Relaxed structures from a DFT study of these cases:
- N on O's site near the interface of amorphous SiO2 on amorphous InGaZnO4 (model 2)
- N on O's site with added H near the interface of amorphous SiO2 on amorphous InGaZnO4 (model 2)

They can include metastable forms and reference structures, such as a clean host or a free molecule. Learned potentials proposed many of the starting structures, and made any amorphous part.

A periodic cell (Ga20HIn20NO149Si35Zn20, charge +5, net moment 1 μB), relaxed in r2SCAN:
246
Lattice="11 0 0 0 11 0 0 0 26.7144" pbc="T T T"
O 4.688 3.096 0.012
O 1.249 6.907 0.101
In 10.858 9.18 0.098
Zn 8.928 1.23 0.16
O 6.936 1.421 0.234
Zn 10.719 3.489 0.52
O 7.168 3.919 0.621
O 6.526 6.864 0.684
Zn 5.769 0.108 0.886
O 6.68 9.442 0.863
Zn 2.808 7.761 0.994
Ga 2.504 10.596 1.028
O 9.594 10.647 0.995
O 9.848 7.989 1.524
Zn 10.951 6.378 1.624
Zn 2.396 2.585 1.678
O 1.521 9.135 1.724
O 4.149 0.062 1.809
O 9.594 2.507 1.848
O 3.759 6.365 1.77
O 0.992 4.232 1.926
O 9.073 5.459 2.002
O 1.519 0.903 2.069
In 8.372 9.33 2.232
Zn 10.424 0.739 2.445
In 7.904 3.512 2.647
In 5.58 6.739 2.568
O 3.442 3.393 3.019
In 2.682 5.307 3.191
O 6.558 2.106 3.358
O 1.012 6.773 3.373
O 7.267 7.815 3.353
Ga 8.403 6.305 3.514
Ga 1.552 8.581 3.506
Ga 4.459 10.308 3.503
In 10.995 3.483 3.591
O 6.755 5.195 3.584
O 8.837 10.861 3.575
O 3.455 8.747 3.714
O 6.239 10.25 3.874
Zn 4.782 2.469 3.989
Zn 1.809 0.695 4.058
O 0.162 1.601 4.311
O 3.688 0.727 4.423
Ga 7.254 0.758 4.426
O 9.205 4.018 4.376
O 4.369 6.251 4.486
O 0.802 9.906 4.54
O 1.565 4.575 5.019
O 9.278 6.867 5.03
Zn 10.005 0.129 5.161
Zn 6.699 8.742 5.239
Ga 5.84 5.204 5.285
Ga 3.723 7.742 5.447
In 0.29 6.338 5.51
O 8.534 1.297 5.701
O 4.666 3.756 5.727
O 1.83 7.762 5.772
O 6.027 1.231 6.089
Ga 2.828 3.717 6.126
O 6.596 6.798 6.099
O 4.835 9.13 6.051
In 9.117 3.138 6.401
O 7.292 4.389 6.426
Ga 1.028 9.488 6.412
O 8.027 9.588 6.391
In 4.137 0.474 6.484
Ga 8.345 6.035 6.52
O 2.536 1.955 6.617
O 10.026 5.186 6.84
O 10.96 10.995 6.866
O 2.543 10.208 7.182
Zn 7.519 0.34 7.26
Zn 6.131 2.906 7.263
O 3.988 6.918 7.303
Ga 0.963 1.36 7.505
O 10.784 8.361 7.463
O 10.823 2.814 7.67
Ga 8.967 8.767 7.711
O 2.584 4.301 7.889
Zn 5.88 6.73 7.955
O 7.839 2.162 8.147
In 4.121 9.115 8.095
Zn 0.29 4.579 8.219
O 8.313 6.983 8.216
Ga 2.86 6.059 8.424
O 5.024 10.994 8.416
O 1.073 6.287 8.669
Zn 3.14 2.744 9.021
O 5.127 2.857 9.014
Ga 0.758 8.102 9.116
O 8.305 9.833 9.071
O 1.715 1.434 9.253
O 6.31 5.33 9.251
O 5.425 8.091 9.419
O 2.659 8.412 9.478
Ga 8.011 5.856 9.732
Ga 8.378 2.57 9.823
O 0.37 9.799 9.826
In 5.314 1.052 10.188
O 8.98 4.346 10.153
O 3.611 5.894 10.18
O 9.792 1.524 10.334
Ga 5.124 4.37 10.349
Zn 9.686 10.585 10.252
In 7.073 8.871 10.531
Ga 0.53 2.021 10.551
O 10.959 7.466 10.816
Ga 4.037 7.666 10.781
In 2.04 10.322 10.845
O 3.542 3.423 10.89
O 0.713 3.783 11.077
O 7.147 2.08 11.158
O 8.035 7.013 11.185
Ga 2.32 4.729 11.265
O 3.725 0.317 11.373
N 0.589 6.462 11.43
O 6.171 10.54 11.374
O 8.739 9.719 11.823
O 0.917 0.864 11.923
Zn 9.999 4.425 11.851
O 5.966 4.712 12.024
O 5.471 8.019 12.051
O 2.952 8.596 12.057
O 10.812 6.137 12.519
In 9.709 8.082 12.591
In 7.537 0.386 12.654
Zn 7.061 3.329 12.78
O 2.762 5.603 12.773
In 6.655 6.506 12.811
In 4.477 9.931 12.825
Zn 1.954 7.277 13.266
O 8.883 4.043 13.413
O 0.595 8.662 13.551
In 1.499 1.482 13.724
O 6.294 1.96 13.838
O 9.04 0.759 13.927
O 2.54 10.596 13.938
O 8.341 7.199 13.964
O 5.899 10.514 14.211
O 2.735 2.987 14.525
In 3.658 5.059 14.472
O 5.444 6.23 14.547
O 0.023 2.98 14.59
Si 1.312 9.725 14.568
Si 9.529 3.741 14.891
O 0.265 10.947 14.903
Si 5.848 0.938 15.015
O 9.153 9.329 15.087
Si 9.622 10.888 15.123
H 0.667 3.438 15.154
O 2.392 6.562 15.234
Si 8.352 7.957 15.432
O 4.372 1.253 15.627
O 8.463 2.888 15.707
O 6.81 8.153 15.844
Si 3.446 2.504 15.935
O 10.051 4.933 15.866
Si 5.511 7.226 15.876
O 4.254 8.235 15.866
O 1.723 8.996 15.931
O 4.3 3.92 16.213
O 6.8 0.976 16.311
Si 2.732 7.782 16.271
O 9.335 0.531 16.563
O 9.051 7.149 16.609
Si 8.194 1.658 16.743
O 2.298 2.213 16.988
O 5.433 6.163 17.095
Si 9.602 5.76 17.23
Si 4.974 4.691 17.566
O 2.678 7.444 17.815
O 6.181 3.768 18.012
O 8.494 4.912 18.033
O 8.238 2.252 18.226
O 0.477 0.819 18.273
O 10.762 6.155 18.265
Si 1.757 1.806 18.481
O 3.774 4.748 18.607
Si 7.662 3.69 18.694
O 1.306 3.169 19.208
O 2.938 1.025 19.27
O 9.902 9.717 19.304
Si 2.708 7.862 19.388
Si 10.811 0.054 19.554
O 3.17 9.387 19.59
Si 10.982 6.537 19.849
O 1.244 7.533 19.959
O 3.75 6.902 20.142
Si 3.883 5.303 20.153
O 7.592 3.738 20.29
Si 2.68 10.765 20.288
O 9.895 1.107 20.386
O 9.772 7.385 20.517
O 1.087 10.664 20.488
O 5.358 4.995 20.628
O 0.214 5.123 20.62
Si 1.288 3.908 20.655
Si 9.353 8.945 20.668
O 2.741 4.547 20.984
O 7.761 8.979 21.008
Si 6.577 4.33 21.413
O 3.374 0.048 21.706
Si 9.394 0.553 21.831
O 1.014 2.767 21.763
O 7.777 0.473 21.933
O 9.902 9.961 21.872
O 7.299 5.5 22.221
O 5.626 9.851 22.195
Si 7.223 9.953 22.212
O 5.958 3.151 22.326
Si 4.414 10.665 22.868
O 10.01 1.514 22.972
Si 0.443 2.243 23.165
O 9.531 4.913 23.418
O 8.844 7.349 23.421
Si 8.203 5.857 23.494
O 5.023 0.986 23.584
Si 5.371 2.554 23.682
O 7.761 9.646 23.729
O 1.354 1.195 24.029
O 3.706 9.752 24.01
O 3.967 3.255 24.195
O 0.464 3.481 24.209
O 0.847 6.012 24.372
Si 8.814 8.622 24.41
Si 10.705 4.864 24.489
O 7.397 5.611 24.849
O 6.475 2.836 24.85
O 10.23 9.184 24.887
O 3.096 7.316 24.962
Si 3.936 8.693 25.19
O 5.522 8.364 25.342
Si 1.982 6.264 25.484
Si 1.116 1.252 25.629
Si 3.434 3.429 25.698
O 8.113 8.101 25.838
O 2.724 4.859 25.915
O 10.131 4.901 26.05
O 10.695 1.837 26.158
O 2.322 2.296 26.269
O 1.379 10.787 26.265
Si 6.305 2.868 26.451
Si 6.632 8.22 26.488
In 8.194 5.684 26.698
O 3.527 9.25 26.668

A periodic cell (Ga20HIn20NO149Si35Zn20, charge +6), relaxed in r2SCAN:
246
Lattice="11 0 0 0 11 0 0 0 26.7144" pbc="T T T"
In 8.232 5.668 -0.001
Zn 8.969 1.187 0.114
O 1.293 6.883 0.09
In 10.908 9.147 0.064
O 6.989 1.403 0.169
Zn 10.788 3.449 0.518
O 7.199 3.901 0.609
O 6.571 6.862 0.696
Zn 5.831 0.133 0.903
O 6.699 9.434 0.884
Zn 2.858 7.725 0.964
Ga 2.547 10.575 1.001
O 9.632 10.609 0.986
O 9.925 7.939 1.496
Zn 0.005 6.314 1.603
Zn 2.525 2.523 1.743
O 1.583 9.111 1.715
O 4.198 0.008 1.804
O 9.637 2.487 1.843
O 3.797 6.348 1.779
O 1.56 0.879 2.05
O 1.059 4.189 1.952
O 9.108 5.428 2.025
In 8.431 9.255 2.191
Zn 10.399 0.703 2.44
In 7.917 3.479 2.629
In 5.613 6.744 2.582
O 3.575 3.35 3.07
O 6.585 2.004 3.225
In 2.763 5.249 3.197
O 1.085 6.742 3.39
O 7.306 7.809 3.352
Ga 8.41 6.288 3.514
Ga 1.6 8.547 3.468
Ga 4.424 10.26 3.494
In 0.017 3.391 3.567
O 6.783 5.179 3.606
O 8.808 10.782 3.572
O 3.447 8.718 3.857
Zn 1.737 0.575 4.027
Zn 4.874 2.413 4.141
O 6.152 10.179 4.065
O 0.097 1.487 4.293
O 3.59 0.644 4.41
Ga 7.242 0.7 4.36
O 9.226 3.91 4.373
O 4.416 6.302 4.487
O 0.802 9.772 4.575
O 1.603 4.513 5.002
O 9.307 6.826 5.026
Zn 9.928 0.024 5.202
Ga 5.851 5.268 5.308
In 0.322 6.271 5.405
Zn 6.678 8.715 5.351
Ga 3.725 7.681 5.627
O 8.415 1.165 5.753
O 5.853 1.445 5.841
O 4.685 3.866 5.805
O 1.823 7.66 6.026
O 6.658 6.82 6.138
Ga 2.875 3.772 6.171
In 9.071 3.042 6.348
O 4.758 9.082 6.344
In 4.182 0.36 6.396
O 7.341 4.393 6.426
Ga 1.072 9.424 6.446
Ga 8.405 6 6.538
O 8.047 9.532 6.489
O 2.669 2.002 6.752
O 10.109 5.165 6.8
O 10.976 10.918 6.84
Zn 6.105 2.933 7.193
O 4.045 6.572 7.233
Zn 7.372 0.285 7.293
O 2.503 10.319 7.301
Ga 1.023 1.268 7.452
O 10.775 2.66 7.542
O 10.806 8.416 7.671
Ga 8.951 8.706 7.817
O 2.411 4.389 7.919
Zn 0.384 4.391 7.999
Zn 5.84 6.743 7.962
O 5.572 0.007 8.215
O 7.812 2.163 8.158
O 8.379 6.904 8.261
Ga 2.805 6.174 8.489
In 4.075 9.416 8.452
Zn 3.135 2.687 8.882
O 5.103 2.85 8.934
O 0.85 6.173 8.975
O 1.636 1.516 9.215
Ga 0.79 8.266 9.212
O 8.36 9.716 9.243
O 6.324 5.338 9.28
O 2.631 7.992 9.252
O 5.383 8.071 9.501
Ga 8.365 2.538 9.827
Ga 8.02 5.828 9.783
H 0.753 5.79 9.864
In 5.382 0.992 10.065
O 3.611 5.728 10.235
O 0.495 9.794 10.226
O 3.713 10.719 10.178
Ga 5.124 4.299 10.277
O 8.908 4.283 10.342
Zn 9.724 10.587 10.304
O 9.787 1.531 10.451
Ga 0.531 2.085 10.512
In 7.037 8.84 10.659
Ga 4.168 7.462 10.845
O 3.639 3.171 10.911
O 0.736 3.876 11.012
O 10.736 7.582 10.98
O 7.079 2.004 11.136
O 8.067 6.994 11.237
In 2.105 10.437 11.347
Ga 2.474 4.455 11.361
N 0.068 6.468 11.431
O 5.952 10.495 11.578
O 8.634 9.811 11.889
O 1.129 1.176 12.018
Zn 9.951 4.19 12.008
O 5.759 4.712 12.021
O 3.05 8.428 12.013
O 5.578 7.815 12.173
O 10.625 6.249 12.586
In 7.458 0.423 12.705
Zn 6.787 3.298 12.734
O 2.543 5.52 12.808
In 6.883 6.27 12.907
In 9.655 8.372 12.859
In 4.657 9.526 13.1
Zn 1.996 7.311 13.299
O 8.296 4.546 13.468
O 0.645 8.782 13.499
O 2.68 10.502 13.588
O 9.133 0.774 13.825
O 6.258 1.886 13.846
In 0.963 2.017 13.836
O 10.498 3.444 13.805
O 8.369 7.33 14.099
Si 1.441 9.882 14.44
O 5.953 10.464 14.39
O 2.638 3.04 14.533
In 3.632 5.112 14.475
O 5.492 6.209 14.574
Si 9.265 4.043 14.743
O 0.379 0.109 14.814
Si 9.695 0.004 15.091
Si 5.823 0.933 15.095
O 9.226 9.435 15.118
O 2.405 6.706 15.178
O 4.332 1.287 15.63
O 8.413 2.97 15.561
Si 8.392 8.072 15.566
O 4.327 8.297 15.715
O 9.892 5.088 15.81
O 1.875 9.209 15.82
Si 3.37 2.527 15.918
Si 5.546 7.225 15.884
O 6.845 8.157 15.983
O 4.244 3.945 16.192
Si 2.795 7.931 16.204
O 6.823 1.07 16.347
O 9.406 0.713 16.484
Si 8.222 1.808 16.681
O 9.179 7.346 16.73
O 2.255 2.215 16.99
O 5.321 6.208 17.11
Si 9.582 5.856 17.247
Si 4.923 4.703 17.558
O 2.731 7.599 17.738
O 6.166 3.808 17.96
O 8.387 5.094 18.009
O 8.328 2.434 18.141
O 0.474 0.829 18.286
O 10.787 6.082 18.272
Si 1.744 1.827 18.501
O 3.745 4.726 18.617
Si 7.645 3.807 18.663
O 1.304 3.191 19.227
O 2.938 1.055 19.279
Si 2.728 7.91 19.349
O 9.913 9.73 19.297
Si 10.816 0.066 19.572
O 3.188 9.424 19.599
Si 0.005 6.535 19.845
O 1.259 7.547 19.875
O 3.757 6.917 20.068
Si 3.88 5.32 20.152
O 7.579 3.792 20.254
Si 2.69 10.797 20.304
O 9.892 1.117 20.393
O 9.795 7.394 20.493
O 1.097 10.683 20.501
O 5.362 5.038 20.624
Si 1.3 3.922 20.68
O 0.238 5.149 20.655
Si 9.366 8.95 20.66
O 2.752 4.572 21.005
O 7.774 8.978 20.996
Si 6.574 4.352 21.408
O 3.39 0.073 21.717
Si 9.4 0.554 21.839
O 1.028 2.773 21.776
O 7.785 0.471 21.935
O 9.915 9.963 21.864
O 7.311 5.492 22.241
O 5.636 9.845 22.174
Si 7.232 9.948 22.204
O 5.952 3.152 22.292
Si 4.439 10.665 22.866
O 10.027 1.507 22.981
Si 0.462 2.233 23.175
O 9.546 4.902 23.445
O 8.865 7.344 23.422
Si 8.223 5.853 23.51
O 5.066 0.977 23.581
Si 5.392 2.552 23.662
O 7.772 9.636 23.718
O 1.381 1.181 24.022
O 3.736 9.74 24.003
O 3.983 3.235 24.184
O 0.481 3.463 24.227
O 0.876 5.992 24.369
Si 8.832 8.623 24.404
Si 10.73 4.851 24.504
O 6.503 2.861 24.817
O 7.423 5.625 24.871
O 3.136 7.292 24.948
O 10.251 9.193 24.866
Si 3.972 8.674 25.175
O 5.556 8.35 25.342
Si 2.024 6.237 25.47
Si 1.155 1.227 25.623
Si 3.462 3.398 25.693
O 8.145 8.123 25.847
O 2.757 4.832 25.913
O 10.177 4.887 26.077
O 10.73 1.804 26.154
O 1.412 10.755 26.248
O 2.358 2.263 26.272
Si 6.345 2.858 26.42
Si 6.66 8.216 26.494
O 4.725 3.059 26.711
O 3.554 9.226 26.652

A periodic cell (Ga20HIn20NO149Si35Zn20, charge +4), relaxed in r2SCAN:
246
Lattice="11 0 0 0 11 0 0 0 26.7144" pbc="T T T"
In 8.224 5.656 0.01
O 1.291 6.854 0.109
In 10.902 9.136 0.1
Zn 8.978 1.186 0.195
O 6.982 1.374 0.228
Zn 10.758 3.446 0.533
O 7.221 3.867 0.618
O 6.556 6.831 0.715
O 6.726 9.41 0.877
Zn 5.839 0.092 0.974
Zn 2.837 7.692 1.037
O 9.641 10.593 1.005
Ga 2.551 10.534 1.051
O 9.889 7.927 1.496
Zn 10.993 6.325 1.644
Zn 2.455 2.525 1.683
O 3.825 6.303 1.77
O 1.555 9.082 1.751
O 4.195 10.986 1.842
O 9.637 2.441 1.86
O 1.052 4.159 1.916
O 9.115 5.414 2.011
O 1.578 0.845 2.087
In 8.418 9.261 2.246
Zn 10.474 0.664 2.475
In 5.625 6.711 2.626
In 7.952 3.466 2.665
O 3.53 3.323 3.001
In 2.78 5.243 3.204
O 6.62 2.039 3.363
O 1.082 6.716 3.38
O 7.341 7.756 3.373
Ga 1.625 8.523 3.537
Ga 4.518 10.208 3.534
In 0.083 3.378 3.586
O 6.81 5.146 3.615
Ga 8.451 6.228 3.556
O 8.92 10.777 3.586
O 3.499 8.668 3.76
O 6.317 10.193 3.831
Zn 4.835 2.388 4.03
Zn 1.887 0.6 4.086
O 0.237 1.503 4.328
Ga 7.325 0.69 4.434
O 9.306 3.993 4.351
O 3.761 0.631 4.474
O 4.435 6.234 4.499
O 0.898 9.812 4.622
O 1.634 4.479 4.966
O 9.339 6.808 5.059
Zn 10.069 0.006 5.196
Ga 5.887 5.205 5.341
Zn 6.763 8.704 5.278
In 0.341 6.214 5.449
Ga 3.786 7.678 5.627
O 8.633 1.259 5.664
O 4.746 3.706 5.691
O 1.848 7.645 5.892
O 6.141 1.093 6.097
Ga 2.917 3.701 6.121
O 6.671 6.789 6.146
O 4.928 9.08 6.057
In 9.187 3.104 6.367
O 7.379 4.355 6.401
O 8.186 9.554 6.359
In 4.319 0.153 6.488
Ga 1.101 9.353 6.521
Ga 8.405 6 6.582
O 2.72 1.923 6.676
O 10.127 5.132 6.861
O 0.03 10.882 6.895
Zn 6.216 2.826 7.18
O 4.028 6.606 7.215
Zn 7.697 0.312 7.273
O 2.585 10.162 7.303
Ga 1.09 1.252 7.443
O 10.892 2.664 7.546
O 10.865 8.337 7.68
Ga 9.025 8.732 7.748
O 2.492 4.359 7.831
Zn 5.785 6.968 7.963
O 7.939 2.137 8.121
Zn 0.397 4.364 8.179
O 8.443 6.988 8.22
O 4.969 0.231 8.548
Ga 2.826 6.149 8.493
Zn 3.268 2.657 8.691
O 5.191 3.018 8.841
In 3.667 9.701 9.041
O 0.953 6.018 9.061
O 8.282 9.848 9.052
O 1.831 1.423 9.168
O 6.4 5.526 9.181
O 2.531 7.938 9.36
Ga 0.644 8.103 9.376
O 5.221 8.214 9.508
Ga 8.438 2.578 9.803
Ga 8.093 5.942 9.77
H 0.919 5.883 10.061
O 0.461 9.827 10.117
O 8.973 4.345 10.151
Ga 5.27 4.419 10.159
O 3.681 5.65 10.181
Zn 9.69 10.604 10.193
O 9.877 1.538 10.333
In 5.165 1.268 10.365
Ga 0.673 1.921 10.476
In 6.975 8.958 10.57
O 10.547 7.394 10.759
O 3.917 3.025 10.943
O 0.972 3.707 10.868
Ga 4.092 7.41 10.919
O 3.596 10.661 10.974
O 7.164 2.155 11.126
O 7.957 7.115 11.195
Ga 2.659 4.281 11.333
N 0.069 6.216 11.448
O 6.09 10.683 11.461
Zn 10.229 4.47 11.686
In 1.718 10.152 11.725
O 8.665 9.855 11.779
O 5.829 4.843 11.9
O 1.061 1.123 12.086
O 5.508 7.978 12.125
O 2.903 8.266 12.105
In 7.604 0.513 12.642
In 9.69 8.25 12.57
Zn 6.845 3.447 12.691
O 2.741 5.39 12.728
O 0.026 6.605 12.84
In 4.555 9.785 12.834
In 6.804 6.439 12.898
Zn 1.819 7.123 13.246
O 0.52 9.219 13.375
O 8.103 4.774 13.543
O 10.369 3.648 13.579
O 6.309 1.952 13.725
O 9.294 0.84 13.808
In 0.685 2.087 13.81
O 2.713 10.508 13.79
O 8.304 7.559 13.996
O 5.912 10.534 14.253
In 3.616 5.119 14.485
Si 1.399 9.966 14.543
O 2.425 3.029 14.569
Si 9.197 4.209 14.62
O 5.413 6.299 14.555
O 0.423 0.234 15.029
Si 5.819 0.996 14.956
Si 9.731 0.07 15.146
O 2.336 6.643 15.168
O 9.147 9.577 15.252
O 4.333 1.374 15.484
O 8.439 3.055 15.451
Si 8.326 8.191 15.499
O 9.876 5.147 15.765
O 4.207 8.313 15.835
O 1.657 9.079 15.847
Si 3.279 2.507 15.855
Si 5.46 7.287 15.879
O 6.774 8.198 15.963
O 6.812 1.161 16.223
O 4.142 3.944 16.177
Si 2.675 7.868 16.2
O 9.395 0.854 16.492
Si 8.193 1.925 16.582
O 9.106 7.4 16.644
O 2.308 2.115 17.036
O 5.245 6.213 17.082
Si 9.509 5.926 17.168
Si 4.838 4.715 17.517
O 2.577 7.513 17.743
O 6.089 3.839 17.934
O 8.297 5.183 17.943
O 8.271 2.533 18.059
O 10.692 6.125 18.24
O 0.471 0.758 18.311
Si 1.741 1.763 18.513
Si 7.578 3.885 18.595
O 3.698 4.709 18.624
O 1.271 3.132 19.216
Si 2.639 7.854 19.333
O 9.882 9.683 19.322
O 2.907 1.011 19.352
Si 10.784 0.021 19.588
O 3.094 9.373 19.585
Si 10.923 6.495 19.821
O 1.195 7.481 19.927
O 3.704 6.898 20.059
O 7.523 3.857 20.194
Si 3.817 5.3 20.153
Si 2.636 10.733 20.335
O 9.845 1.071 20.4
O 9.729 7.348 20.514
O 0.139 5.08 20.595
O 1.043 10.645 20.554
Si 1.233 3.884 20.653
O 5.27 5.012 20.705
Si 9.324 8.908 20.678
O 2.662 4.571 20.991
O 7.734 8.947 21.023
Si 6.548 4.353 21.397
O 3.349 10.971 21.75
O 0.982 2.742 21.768
Si 9.37 0.514 21.853
O 9.872 9.92 21.887
O 7.755 0.435 21.969
O 7.299 5.487 22.234
O 5.615 9.794 22.227
Si 7.21 9.909 22.242
O 6.008 3.125 22.304
Si 4.415 10.626 22.898
O 10.007 1.466 22.991
Si 0.44 2.2 23.176
O 9.547 4.883 23.425
O 8.857 7.316 23.43
Si 8.215 5.823 23.507
O 5.045 0.964 23.556
Si 5.419 2.526 23.664
O 7.762 9.6 23.752
O 1.366 1.154 24.027
O 3.729 9.738 24.071
O 4.019 3.234 24.183
O 0.468 3.437 24.218
O 0.871 5.965 24.383
Si 8.829 8.583 24.427
Si 10.719 4.825 24.501
O 6.524 2.786 24.836
O 7.424 5.57 24.869
O 10.245 9.15 24.893
O 3.121 7.276 24.953
Si 3.962 8.645 25.221
O 5.547 8.315 25.366
Si 2.016 6.218 25.488
Si 1.162 1.204 25.635
Si 3.483 3.387 25.69
O 2.765 4.814 25.906
O 8.134 8.055 25.852
O 10.151 4.856 26.06
O 10.746 1.79 26.175
O 2.378 2.245 26.253
O 1.431 10.74 26.272
Si 6.358 2.823 26.441
Si 6.658 8.182 26.515
O 4.741 3.055 26.71
O 3.548 9.176 26.702

A periodic cell (Ga20HIn20NO149Si35Zn20, charge +5, net moment 1 μB), relaxed in r2SCAN:
246
Lattice="11 0 0 0 11 0 0 0 26.7144" pbc="T T T"
Zn 8.753 1.361 0.07
O 4.531 3.213 0.081
O 1.16 7.033 0.128
O 3.612 9.031 0.139
O 6.754 1.49 0.334
In 10.69 9.146 0.303
Zn 10.778 3.445 0.497
O 7.039 4.006 0.632
O 6.549 9.554 0.72
O 6.631 6.934 0.762
Ga 2.563 10.389 0.84
O 9.376 10.708 0.901
Zn 5.632 0.199 1.171
Zn 2.717 7.677 1.237
Zn 0.05 6.084 1.532
O 3.791 0.491 1.552
Zn 2.802 2.188 1.582
O 9.415 2.539 1.619
O 3.855 6.239 1.638
O 1.322 9.298 1.729
O 1 4.341 1.841
O 9.108 5.628 1.828
O 9.617 8.239 2.037
Zn 10.257 0.834 2.25
In 8.053 9.698 2.264
O 1.101 1.396 2.5
In 5.6 6.763 2.573
In 8.069 3.78 2.655
In 2.8 5.227 3.048
O 3.363 3.23 3.068
Ga 8.704 6.954 3.095
O 1.098 6.832 3.157
O 3.434 8.779 3.219
O 6.247 10.736 3.222
O 7.153 8.047 3.376
In 0.516 3.204 3.545
O 6.845 5.327 3.518
Ga 1.552 8.664 3.526
O 8.934 0.12 3.611
O 6.729 2.451 3.6
Ga 4.593 10.094 3.771
Zn 4.86 2.485 3.937
O 9.692 3.97 4.096
Zn 1.827 0.739 4.222
O 3.759 0.645 4.413
Ga 7.334 0.945 4.439
O 4.421 6.288 4.425
O 0.831 10.022 4.606
O 9.341 6.895 4.84
O 1.793 4.611 4.89
In 0.367 6.259 5.123
Zn 10.097 0.098 5.231
O 0.459 1.871 5.214
Ga 5.981 5.238 5.172
Zn 6.889 8.547 5.31
O 4.97 9.153 5.406
Ga 3.762 7.682 5.534
O 1.847 7.842 5.486
O 4.856 3.782 5.664
O 8.662 1.331 5.822
In 9.503 3.22 6.02
O 6.189 1 6.072
Ga 3.025 3.831 6.106
O 6.687 6.734 6.141
O 8.344 9.532 6.138
O 7.605 4.308 6.242
Ga 8.502 6.018 6.356
In 4.221 0.381 6.472
Ga 1.184 9.479 6.479
O 10.29 5.254 6.6
O 2.759 2.054 6.671
Zn 6.36 2.926 7.032
O 0.076 10.948 6.985
Zn 7.772 0.23 7.246
Ga 0.918 1.589 7.244
O 3.896 6.87 7.185
O 2.829 9.928 7.154
O 0.038 8.432 7.625
Ga 9.184 8.755 7.568
O 10.633 2.868 7.777
O 2.495 4.442 7.774
Zn 5.709 7.009 7.921
Zn 0.456 4.589 8.04
O 8.696 6.999 8.017
O 7.55 1.85 8.428
O 4.529 0.634 8.532
Ga 2.815 6.168 8.494
O 5.271 3.231 8.667
Zn 3.332 2.543 8.755
O 5.573 8.743 8.768
O 8.386 9.912 8.79
O 1.693 1.516 9.025
O 6.505 5.579 9.004
O 0.989 6.127 9.079
In 3.748 9.758 9.068
Ga 0.714 7.923 9.291
Ga 8.134 6.081 9.534
Ga 8.659 2.559 9.692
O 2.552 8.087 9.65
In 5.86 1.51 9.837
O 9.11 4.446 9.886
O 4.011 5.985 9.889
Ga 5.233 4.581 10.035
H 10.062 4.557 10.072
Zn 9.655 10.569 10.087
O 9.972 1.424 10.156
In 6.899 9.095 10.273
Ga 0.709 1.911 10.482
O 3.773 3.311 10.583
O 10.938 9.07 10.559
O 8.04 7.275 10.942
O 3.3 10.567 10.955
O 7.46 2.263 11.147
O 0.723 3.704 11.072
O 5.967 10.851 11.131
Ga 3.614 7.221 11.218
Ga 2.515 4.066 11.64
O 8.446 9.937 11.569
O 6.086 4.823 11.722
O 10.631 6.525 11.729
O 5.332 8.059 11.71
In 1.504 9.988 11.752
O 0.883 0.963 12.03
O 2.913 5.777 12.331
In 9.529 8.374 12.314
Zn 10.466 3.971 12.534
O 2.795 8.365 12.469
In 7.382 0.514 12.577
In 6.63 6.611 12.575
In 4.402 9.89 12.591
Zn 7.089 3.513 12.722
N 0.101 5.956 12.738
O 2.68 3.33 13.314
O 0.338 8.835 13.411
O 8.701 4.304 13.525
Zn 1.68 7.087 13.454
O 6.247 2.068 13.667
O 8.281 7.378 13.707
O 2.252 10.61 13.868
O 8.773 0.302 13.998
In 1.39 1.698 13.954
O 5.674 10.643 13.986
O 10.6 2.831 14.067
In 3.57 4.915 14.296
O 5.323 6.202 14.261
Si 1.072 9.764 14.603
Si 5.62 1.074 14.802
Si 9.435 3.632 14.887
O 0.058 10.898 15.134
O 4.112 1.467 15.22
O 2.301 6.382 15.187
Si 8.233 7.814 15.315
Si 9.429 10.69 15.294
O 9.2 9.085 15.419
Si 5.373 7.187 15.6
O 6.667 8.125 15.567
O 4.107 8.193 15.583
O 8.346 2.767 15.678
O 1.777 2.533 15.751
O 1.531 8.79 15.773
O 10.095 4.677 15.942
Si 2.654 7.692 16.134
O 6.484 1.034 16.161
Si 3.265 2.394 16.245
O 4.069 3.906 16.173
O 8.639 6.696 16.361
O 8.995 0.391 16.668
Si 7.909 1.581 16.701
O 5.261 6.16 16.835
Si 9.48 5.568 17.17
Si 4.807 4.734 17.445
O 2.711 7.511 17.701
O 3.249 1.893 17.753
O 6.053 3.886 17.928
O 8.512 4.702 18.109
O 10.547 6.286 18.14
O 7.872 2.122 18.205
O 0.775 0.759 18.432
O 3.706 4.898 18.581
Si 7.472 3.612 18.674
Si 2.041 1.755 18.83
O 1.413 3.19 19.214
Si 2.64 7.93 19.27
O 9.863 9.776 19.3
O 3.02 9.475 19.519
Si 10.855 0.053 19.585
Si 10.88 6.586 19.716
O 1.162 7.558 19.767
O 2.868 1.097 20.056
Si 3.833 5.442 20.12
O 3.689 7.041 20.094
O 7.379 3.658 20.27
O 9.924 1.149 20.359
O 0.146 5.163 20.459
O 9.73 7.439 20.494
Si 1.274 4.004 20.61
O 5.295 5.149 20.639
Si 2.56 10.607 20.59
Si 9.313 8.992 20.652
O 0.951 10.506 20.672
O 2.683 4.716 20.976
O 7.738 9.042 21.081
Si 6.496 4.422 21.391
Si 9.387 0.645 21.809
O 0.985 2.895 21.753
O 9.85 10.019 21.882
O 7.777 0.541 21.971
O 3.195 10.468 22.037
O 7.364 5.575 22.088
Si 7.263 10.019 22.317
O 5.865 3.355 22.417
O 5.676 9.89 22.435
O 10.014 1.599 22.943
Si 0.452 2.325 23.146
Si 4.403 10.641 23.065
O 4.835 1.146 23.431
O 9.517 4.928 23.389
Si 8.204 5.896 23.411
O 8.862 7.388 23.428
Si 5.233 2.676 23.705
O 7.891 9.725 23.808
O 1.34 1.244 24.004
O 3.844 3.381 24.24
O 0.493 3.55 24.207
O 0.744 6.119 24.382
O 3.875 9.933 24.425
Si 10.676 4.902 24.479
Si 8.877 8.62 24.468
O 7.34 5.636 24.732
O 6.308 2.848 24.921
O 2.994 7.4 24.923
O 10.304 9.083 25.027
O 5.528 8.141 25.348
Si 3.986 8.615 25.314
Si 1.877 6.381 25.489
Si 1.065 1.285 25.602
Si 3.295 3.544 25.734
O 2.581 4.97 25.943
O 8.143 8.099 25.88
O 10.1 4.89 26.031
O 10.617 1.83 26.076
O 2.217 2.367 26.273
O 1.333 10.855 26.308
Si 6.154 2.926 26.528
Si 6.64 8.236 26.5
In 8.121 5.636 26.585
